Calculated properties

Formula  Symmetry  Case  Method  Result
cubic ZnTe  F-43m  under uniaxial tension along [111], all other stress components relaxed  r2SCAN  lateral strain normal to both the tensile axis and [1-10] at 1% elongation -0.2 %; lateral strain normal to both the tensile axis and [1-10] at 2.5% elongation -0.5 %; lateral strain normal to both the tensile axis and [1-10] at 5% elongation -1.0 %; lateral strain normal to both the tensile axis and [1-10] at 7.5% elongation -1.4 %; lateral strain normal to both the tensile axis and [1-10] at 10% elongation -1.6 %; lateral strain normal to both the tensile axis and [1-10] at 12.5% elongation -1.8 %
cubic BAs  F-43m  relaxed [100] tensile loading at a fixed hydrostatic pressure of 4 GPa, with the pressurized crystal as the stress and strain reference  r2SCAN  transverse strain ε_[010] under an applied tensile strain of 15% -1.7 %; transverse strain ε_[010] under an applied tensile strain of 17.5% -1.8 %; transverse strain ε_[010] under an applied tensile strain of 20% -1.8 %; transverse strain ε_[010] under an applied tensile strain of 22.5% -1.8 %; transverse strain ε_[010] under an applied tensile strain of 25% -1.7 %; transverse strain ε_[010] under an applied tensile strain of 27.5% -1.7 %
hexagonal TaN  P-62m  ε polymorph, pulled along [10-10] with the five other stress components held at zero  r2SCAN  lateral strain normal to both the tensile axis and [-12-10] at 15% elongation -1.6 %; lateral strain normal to both the tensile axis and [-12-10] at 17.5% elongation -1.7 %; lateral strain normal to both the tensile axis and [-12-10] at 20% elongation -1.9 %; lateral strain normal to both the tensile axis and [-12-10] at 22.5% elongation -2.0 %; lateral strain normal to both the tensile axis and [-12-10] at 25% elongation -2.2 %
Ru  P6_3/mmc  ordered alloy with Re substituting for 1 of 16 Ru atoms, cell formula Ru15Re, SG P-6m2, charge 0, tensile axis [0001], other σij = 0  r2SCAN  lateral strain normal to both the tensile axis and [2-1-10] at 10.5% elongation -1.8 %; lateral strain normal to both the tensile axis and [2-1-10] at 11.1% elongation -1.8 %; lateral strain normal to both the tensile axis and [2-1-10] at 11.4% elongation -1.9 %; lateral strain normal to both the tensile axis and [2-1-10] at 11.8% elongation -2.0 %; lateral strain normal to both the tensile axis and [2-1-10] at 12.5% elongation -2.1 %; lateral strain normal to both the tensile axis and [2-1-10] at 15% elongation -2.6 %